a C dangling bond (backed by three Si) near the interface of SiO2 on the polar faces of 4H-SiC (model 3), 0.9 Å into the 4H-SiC from interface 2, the C face, (000-1), of 4H-SiC against SiO2; HSE06 (remark: one site in one model; one charge is only metastable; this method failed its lab check); E_opt(+1 → 0) above E_V of 4H-SiC: 0.19 eV; ionic relaxation energy in charge state 0 after a vertical transition from charge state +1: 0.43 eV; ΔQ = (Σ m_i ΔR_i²)^½ between charge states +1 and 0: 1.1 amu^½ Å